Calculated properties

1. Cl at the coincidence interface of Cu(111) with β-Si3N4(0001), one solute atom per 0.50 nm², matched at 9:1 surface cells, rotated by 0°, Si3N4 strained by -0.3% and -0.3%: r²SCAN (remark: not checked against measurements; an idealized interface, with no sites tried inside the Si3N4; the conductor would break within itself first; the fracture surfaces are metastable) free-surface segregation energy from a substitutional site in bulk Cu (negative if bound) (solute on the Cu fracture surface) -4.31 eV
2. stack of monoclinic HfO2(001) between Ti3AlC(001) electrodes, interface-1: r²SCAN (remark: one small model of the interface; the same calculation in HSE06 failed its lab check) electron barrier from the Fermi level to the oxide's CBM 0.57 eV
3. monoclinic Ga2O3, pair made of magnesium incorporated on the gallium sublattice and an oxygen-site vacancy, charge 0, spin 1/2, on the O site with 3 Ga at a mean 1.91 Å and the Ga site with 6 O at a mean 2.00 Å, about C1 symmetry, nucleus: O with 4 Ga at 1.87 to 2.07 Å, 1.87 Å from the atom with the most spin: HSE (remark: this charge is never the stable one) isotropic ¹⁷O hyperfine coupling a -35.4 MHz, axial ¹⁷O hyperfine coupling b (A∥ = a + 2b) -6.81 MHz, quadrupole coupling eQVzz/h of ¹⁷O -2.46 MHz, field-gradient asymmetry η 0.07, net spin on the atom (in its Voronoi cell) 0.041 electrons, net s spin on the atom (in its PAW sphere) 0.004 electrons
4. gas-phase reaction Zr(NMe2)2(OiPr)2 → Zr(NMe2)(OiPr)2 + NMe2: PBE0-D3(BJ) Zr-N distance to the leaving ligand in the reactant 2.050 Å, total Wiberg-Mayer bond order to the leaving ligand 0.92, relaxed force constant of the bond that breaks 283 N/m, Bader charge on the leaving ligand in the reactant -0.61 e, electronic dissociation energy to unrelaxed fragments 383 kJ/mol